First-principles data

According to r2SCAN ΔSCF on r2SCAN+rVV10 geometries, a surface C atom (bonded to 3 H, and to C of the adsorbate; 0.4 Å above the adsorbate-free surface's top heavy atom) beside reacted AlMe2Cl (split into CH3AlCl (on O) and C2H6 (with CH3 from the slab, with no bond to the surface)) on α-cristobalite SiO2(101) with a surface OCH3 density of 4.9 nm⁻² (coverage 0.61 per nm²) (remark: its lab check passed, but had no case like this; other products may be lower) has a core-level C 1s binding energy (from the vacuum level of the adsorbate-free surface, calibrated to one measured line) of 288.72 eV.
At the r2SCAN with half a core hole level, an O atom (of a hydroxyl; neighbours Ga at 1.83 Å (which has 4 O), Zn at 2.01 Å (5 O); H at 1.008 Å; 1.01 Å from the defect) at interstitial H (charge +1; as a hydroxyl; nearest metals Ga at 2.3 Å, Ga at 2.4 Å, Zn at 2.5 Å, Zn at 2.6 Å and Ga at 3.1 Å) in a-In–Ga–Zn–O with cation ratio In:Ga:Zn = 1:4:1 (1 eV broadening, energy scale calibrated to ZnO's measured peak) (remark: such values missed their lab check; a learned potential made the glass) shows an onset of the O K-edge absorption (where the cross-section reaches 0.25 Mb) of 534.27 eV, a centroid of the O K-edge absorption (over 528 to 548 eV) of 540.59 eV, a peak energy of the O K-edge absorption (1st of 3 peaks) of 537.3 eV, a peak energy of the O K-edge absorption (2nd of 3 peaks) of 541.8 eV and a peak energy of the O K-edge absorption (3rd of 3 peaks) of 545.1 eV.
According to r²SCAN, As-site O in the core of the 30° As-core Shockley partial in AlAs (space group F-43m) (Burgers vector 1/6⟨112⟩, line along ⟨110⟩, glide plane (111), core structure: glide set, with its core atoms paired along the line, one defect per 16.1 Å of line) (remark: this method missed its lab check in Si; includes the potential of a charged line, which depends on the cell) has a binding energy to the dislocation (positive if they attract, Fermi level 0.69 eV above the valence band) of 1.84 eV and a binding energy to the dislocation (positive if they attract, Fermi level 1.05 eV above the valence band) of 2.56 eV.
According to HSE06 on r2SCAN+rVV10 geometries, Sr-Ti codoped zincblende AlN with 4.17% and 4.17% of the cations replaced, respectively (stress-free, one quasi-random Al44Sr2Ti2N48 cell) (remark: not checked against measurements) has a highest filled level relative to the wurtzite phase's (aligned at the anions) of 0.59 eV and a lowest empty level relative to the wurtzite phase's (aligned at the anions) of -0.48 eV.
At the RPBE//r2SCAN+rVV10 level, the reaction In* + 3 F* + NMe3(g) → In vacancy + InF3(NMe3)(g) at a top In atom (originally bonded to 6 F) on InF3(01-12) (1.17 nm² cell) (remark: not checked against measurements) shows an overall reaction energy per atom removed of 2.14 eV.
At the collision-limit rate theory on ωB97M-V//ωB97X-D3(BJ) level, the gas-phase ligand exchange In(CH3)3 + Al(N(CH3)2)3 → In(N(CH3)2)(CH3)2 + Al(N(CH3)2)2(CH3) (remark: not checked against measurements; no saddle was found, and the real rate may be far lower; the pair may be trapped as a complex) shows a log10 of an upper bound on the rate constant in cm³ molecule⁻¹ s⁻¹ (100 °C, high-pressure limit) of -14.3, a log10 of an upper bound on the rate constant in cm³ molecule⁻¹ s⁻¹ (200 °C, high-pressure limit) of -13.2, a log10 of an upper bound on the rate constant in cm³ molecule⁻¹ s⁻¹ (300 °C, high-pressure limit) of -12.5 and a log10 of an upper bound on the rate constant in cm³ molecule⁻¹ s⁻¹ (400 °C, high-pressure limit) of -11.9.
At the r²SCAN level, a substitutional F impurity at the O site neighboring a substitutional Zr impurity at the Sc site in bixbyite Sc2O3 (charge -2, on the Sc site with 6 O at 2.08 to 2.16 Å) (remark: such values missed their lab check, which had only other elements) shows an initial-state Sc 2p binding-energy shift from the perfect crystal (one atom 4.4 Å from the defect's centre) of -0.60 eV, an initial-state Sc 2p binding-energy shift from the perfect crystal (one atom 4.5 Å from the defect's centre) of -0.89 eV and an initial-state Sc 2p binding-energy shift from the perfect crystal (one atom 4.6 Å from the defect's centre) of -0.99 eV.
At the rev-vdW-DF2 level, the reaction NiCp2(g) + HCHO(g) → Ni(s) + 2 CpH(g) + CO(g) (remark: this method missed its lab check, putting depositions too far uphill) shows an electronic reaction energy of -0.50 eV, a reaction free energy with each gas at 1 bar (200 °C) of -1.25 eV, a reaction free energy with each gas at 1 bar (300 °C) of -1.39 eV and a reaction free energy with each gas at 1 bar (400 °C) of -1.54 eV.
At the RPBE//rev-vdW-DF2 level, the reaction SiI2N(C(CH3)(NCH3))(CH3)* → SiIN(C(CH3)(NCH3))(CH3)* + I* on Co/Si-terminated CoSi2(110) shows an activation barrier from the adsorbed reactant of 0.36 eV.
At the HISS level, the Fe interstitial in monoclinic HfO2 (space group P2_1/c) (net spin 2 μB at charge 0 and 1 μB at charge -1) (remark: such barriers missed their lab check, and real ones can be far lower) shows a classical capture barrier from the configuration-coordinate curves (electron capture at charge 0) of 0.03 eV and a Marcus capture barrier (electron capture at charge 0) of 0.02 eV.
According to GGA-PBEsol, perovskite BaTiO3 with 2 Nd for Ba and 2 Al for Ti in 8 formula units (one quasi-random cell, stress-free, space group Cm, pseudocubic axes a ≤ b ≤ c, single domain at 0 K and fixed strain) (remark: the same calculation in r2SCAN+rVV10 missed its lab check; seems to include a switch that may be irreversible; the cell is polar, so this may be a frozen ferroelectric's response) has a permittivity between fields of ±1 MV/cm (along a) of 176, a polarization induced by 1 MV/cm (along a, in the stiffer sense) of 11.33 μC/cm², an energy density stored at 1 MV/cm (along a, in the stiffer sense) of 4.62 J/cm³, a polarization induced by 1 MV/cm (along a, in the softer sense) of 19.63 μC/cm² and an energy density stored at 1 MV/cm (along a, in the softer sense) of 5.04 J/cm³.
At the r2SCAN+rVV10 level, a 4-atom Sn nanocluster on the CH3-capped Si(111) surface, one CH3 per top Si atom (lowest flat-lying form) shows a shortest Sn-Sn distance within the cluster of 2.82 Å, a shortest distance to a surface H atom of 3.20 Å, a net Bader charge on the cluster of 0.05 e, a net Hirshfeld spin moment on the cluster of 0.0 μB and an adhesion energy against the free cluster frozen in this shape (positive if bound) of 0.53 eV.
At the optB88-vdW on rev-vdW-DF2 geometries level, an ordered monolayer of the phosphonic acid C11H23O3P (R-PO(OH)2 → RPO3H* + ½ H2, R = undec-10-enyl) on uncoated RuAl(110) substrate (3.19 molecules per nm², 2 per cell) (remark: this kind of calculation missed its lab check; r2SCAN+rVV10's magnetism here may be an artefact; such changes were mostly too negative; noisy by about 0.05 eV) shows a change in work function on coating of -1.22 eV.
According to LAK on r2SCAN geometries, an O atom (bonded to 1 In, 1 Ga and 1 Zn; 4.00 Å from the defect) at an O vacancy with one H 2.6 Å away (charge -1; as H on metal; the missing O was bonded to 2 In and 2 Zn; the metals nearest to the vacant site are Zn at 1.6 Å, In at 1.9 Å, In at 2.1 Å, Zn at 2.5 Å and Zn at 3.5 Å) in amorphous In-Ga-Zn oxide (In:Ga:Zn = 2:1:1) (remark: such values missed their lab check; a learned potential made the glass; metals trap two of the electrons, and in HSE06 such forms are almost never as stable as charge +1) has a quadrupole coupling C_Q of ¹⁷O of 4.01 MHz.
According to PBEsol ΔSCF on r2SCAN+rVV10 geometries, an O atom (in C2H6GaO3; bonded to 2 O; accepting an H bond from O) of the adsorbed product of the step O-GaMe2* + O3 → O-GaMe(OOOMe)* (earlier: GaMe3 binds at O-H and loses Me as CH4) on hydroxylated β-Ga2O3(010) (5.8 terminal OH/nm², 5.8 bridging OH/nm²) (coverage 0.73 per nm²) (remark: its lab check passed, but had no case like this; the product may have lower forms; less sure, as electrons probably drifted into a level that the hole pulls down) has a core-level O 1s binding energy (from the vacuum level of the adsorbate-free surface, calibrated to one measured line) of 539.74 eV and a core-level O 1s binding-energy shift (relative to the substrate's own line) of 3.97 eV.
According to HSE06-D3(BJ)//r2SCAN+rVV10, the etch step (*O)2Si(OH)2 + H2O(g) → (*O)Si(OH)3 + *OH (H2O breaking the Si-O back bond, with a neighbouring group of the surface as the proton's relay; once the site has reacted with 1 H2O) on amorphous Si2N2O surface bearing 1.7 NH2 groups, 3.4 OH groups and 3.4 NH groups per square nanometer (at the Si that starts bonded to O at 1.60, O at 1.63, O at 1.63 and O at 1.63 Å, whose 1.63 Å bond breaks, 1.18 nm² cell) (remark: its edge-sharing tetrahedra may be unusually reactive; one patch of a glass that a learned potential made; one site of one small amorphous model; the surface is metastable, as it has a lower form) has a calculated gap of the thin slab with its surface states (with the products adsorbed) of 5.23 eV.
According to r²SCAN, a Si dangling bond (backed by three Si, a centre of the Pb family) with N in place of the Si near the interface of Si2N2O on Si(001) (0.9 Å into the Si from interface 1) (remark: one site in one model; one charge is only metastable; the same calculation in HSE06 missed its lab check) has a transition level above valence band of Si (-1/-2) of 0.92 eV.
According to CCSD(T)//ωB97X-D3(BJ), gaseous Pt(allyl)2 (name: bis(allyl)platinum) (remark: not checked against measurements; the ion is at best metastable) has an adiabatic electron affinity (the anion is rearranged) of -0.13 eV and an anion vertical detachment energy (the anion is rearranged) of 0.34 eV.
At the binary-encounter-Bethe (BEB) theory on G0W0 levels//ωB97X-D3(BJ) level, gaseous CF3CN (name: trifluoroacetonitrile) (remark: not checked against measurements) shows a total electron-impact ionization cross section at 200 eV of 6.93 Å², a total electron-impact ionization cross section at 500 eV of 4.54 Å² and a total electron-impact ionization cross section at 1000 eV of 2.88 Å².
At the r2SCAN+rVV10 level, a top Ni atom (originally bonded to 5 O) carrying 2 Cl (the surface has 2 H on its O atoms) on adsorbate-free NiO(100) (1.38 nm² cell) shows a Bader charge of the Ni atom of 1.13 e, a total Bader charge of the ligands of -1.27 e, an outward displacement of the Ni atom of 1.17 Å, a length of the Ni atom's shortest bond to the surface of 1.99 Å and a number of the Ni atom's remaining bonds to the surface of 2.
At the HSE level, a substitutional Au impurity at the Si site in 4H-SiC (space group P6_3mc) (4H polytype, charge -2, spin 1/2, on the hexagonal site of Si, about Cs symmetry, nucleus: C with 3 Si at 1.81 to 1.84 Å and 1 Au at 2.14 Å, 2.14 Å from the atom with the most spin, mean of 2 alike) shows a principal ¹³C hyperfine value (smallest in size) of 6.80 MHz, a principal ¹³C hyperfine value (middle in size) of 7.40 MHz, a principal ¹³C hyperfine value (largest in size) of 75.2 MHz and a core-polarization part of the isotropic ¹³C hyperfine coupling of -26.5 MHz.
According to r²SCAN, an ordered alloy with S substituting for 1 of 16 Ru atoms in Ru (space group P6_3/mmc) (neutral Ru15S cell of symmetry Pm) (remark: good to about 1 Å³) has a volume change per S atom (from the pure host) of 2.1 Å³.
According to TASK, V_O with added S near the a-SiO2/a-InGaZnO4 interface (model 2) (0.4 Å into the amorphous SiO2 from interface 1) (remark: one site in one model; shallow levels aren't counted; the defect moves or rebonds away from this site; includes a wider rearrangement of the stack) has a stable charge with the Fermi level at the VBM of amorphous InGaZnO4 of 2 e.
At the r²SCAN level, a Zn atom (bonded to 5 O; 3.54 Å from the defect) at an O vacancy holding one H (charge -1; as H on metal; the missing O was bonded to 3 In; nearest metals In at 1.9 Å, In at 2.0 Å, In at 3.4 Å, In at 3.5 Å and Zn at 3.5 Å) in a-In-Zn-O (cation ratio In:Zn = 5:1) (remark: such values missed their lab check; a learned potential made the glass; it may ionize in a larger cell; metals trap two of the electrons, and in HSE06 such forms are almost never as stable as charge +1) shows a quadrupole coupling C_Q of ⁶⁷Zn of -24.6 MHz and a field-gradient asymmetry η of 0.25.
According to r2SCAN+rVV10 on rescaled PBEsol geometries, TiN (153) (space group Fm-3m) (unreconstructed, vicinal to Ti-ended (111), second lowest-energy edge termination in PBEsol at midway chemical potentials, whose least coordinated atom is Ti with 2 neighbours, stoichiometric) (remark: not checked against measurements; run without spin, though a magnetic state lies lower) has a work function of 3.46 eV. Measurements on TiN (Fm-3m) find a work function of 4.7 eV.
According to LAK + defect scattering theory, the C interstitial neighboring an Os vacancy in OsAl (space group Pm-3m) (remark: not checked against measurements; spin-orbit coupling would change it) has a residual resistivity in the dilute limit of 12.1 μΩ cm per at.%.
At the r²SCAN level, a Zn atom (bonded to 4 O; 3.93 Å from the defect) at an O vacancy holding two H (charge +2; as one H on metal and a hydroxyl; the missing O was bonded to 2 Ga and 2 Zn; nearest metals Ga at 1.7 Å, Ga at 2.3 Å, Zn at 2.4 Å, Zn at 2.5 Å and Ga at 3.5 Å) in amorphous Ga-Zn oxide (Ga:Zn = 2:1) (remark: such values missed their lab check; a learned potential made the glass) shows a quadrupole coupling C_Q of ⁶⁷Zn of 20.5 MHz and a field-gradient asymmetry η of 0.61.
According to LAK on r2SCAN geometries, an In atom (bonded to 5 O at 2.05 to 2.22 Å) in a-In-Ga-O (cation ratio In:Ga = 1:2) (defect-free, quenched sample 4) (remark: such values missed their lab check, which had only other elements; a learned potential made the glass) has a quadrupole coupling C_Q of ¹¹⁵In of -194 MHz.
According to GGA-PBEsol, the band of the antisymmetric Si-N stretch of NH bonded to two Si (one mode per cell) at the reacting site before the step N-H* + Si(nPr)Cl3 → N-Si(nPr)Cl2* + HCl on β-Si3N4(0001) with NH2 and NH coverages of 6.0 and 6.0 nm⁻² (1.5 nm² cell) (remark: not checked against measurements; less sure, as it couples to atoms that were held) has an infrared intensity (per cell, field normal to the surface) of 2.6 km/mol.
According to HSE06 on r2SCAN geometries, a Zn atom (neighbours O at 1.95, 1.99 and 2.01 Å; H at 1.74 Å; nearest metal Zn at 2.89 Å; 1.74 Å from the defect) at an O vacancy holding one H (charge 0; as H on metal; the missing O was bonded to 1 Ga and 2 Zn; nearest metals Ga at 1.6 Å, Zn at 1.9 Å, Zn at 1.9 Å, Zn at 2.9 Å and Ga at 3.2 Å) in a-Ga-Zn-O (cation ratio Ga:Zn = 1:5) (remark: not checked against measurements; a learned potential made the glass; it may ionize in a larger cell; the isotropic part lacks core polarization; this form is never the stable one in HSE06) has an isotropic ⁶⁷Zn hyperfine coupling of -18.1 MHz, a principal ⁶⁷Zn hyperfine value (smallest in size) of -13.3 MHz, a principal ⁶⁷Zn hyperfine value (middle in size) of -19.2 MHz and a principal ⁶⁷Zn hyperfine value (largest in size) of -22.0 MHz.
According to PBEsol on r2SCAN geometries, an La atom inserted into amorphous Zr41Si11N48 (relaxed from the largest voids, mean over sites) (remark: not checked against measurements; a learned potential made the glass; an estimate, as the glass settled further at some sites) has a solution energy (against bulk La) of -1.07 eV.
At the r2SCAN+rVV10//rev-vdW-DF2 level, H2 adsorbed on the (211) face of rhodium with an existing adlayer of 2.2 EtCp/nm² (1.78 nm² cell) (remark: the same calculation in rev-vdW-DF2 missed its lab check on clean surfaces; it may split as it lands; the search may have missed a lower arrangement of the layer; the slab's lower magnetic state isn't used) shows an adsorption energy (negative if bound) of -0.12 eV.